Computed values

When ScTi3 [Pmm2, no. 25] is calculated with DFT (r2SCAN), the Θ_CW is 74 K.

When C22H28CuN2O10 [P-1, no. 2] is calculated with r2SCAN+rVV10, the Θ_CW is -0.91 K.

We ran r2SCAN+rVV10 on C28H20CoN8O12 [C2, no. 5] and found that its Θ_CW is -0.23 K.

We ran r2SCAN+U on SrFe2(SO3)4 [P2/m] and found that its Θ_CW is -50 K.

We ran r2SCAN+U on NaMg2VF8 [Cmmm, no. 65] and found that its Θ_CW is 0.28 K.

We ran DFT (r2SCAN) on Cu6GaO8 [Fm-3m, no. 225] and found that its Θ_CW is -152 K.

We ran DFT (r2SCAN) on Y2CoNiC [P4/mmm] and found that its Θ_CW is -47 K.

We ran r2SCAN+U on Co3Ti3Te2O16 [Cm, no. 8] and found that its Θ_CW is -23 K.

When NbVRh2 [P4/mmm, no. 123] is calculated with DFT (r2SCAN) (remark: With all its spins parallel, the crystal lies 6.7 meV per spin above this order in r2SCAN, which is far more than in the model. So its spins don't follow the model, and none of these values can be relied on), the Θ_CW is 299 K.

When W2Cr3Mn [R-3m] is calculated with DFT (r2SCAN) (remark: With all its spins parallel, the crystal lies 2.4 meV per spin above this order in r2SCAN, which is far more than in the model. So its spins don't follow the model, and none of these values can be relied on), the Θ_CW is 176 K.

We ran r2SCAN+U on CrGeSbO6 [P42nm, no. 102] and found that its Θ_CW is -11 K.

We ran r2SCAN+rVV10 on RbGdSeS [R3m, no. 160] and found that its Θ_CW is -11 K.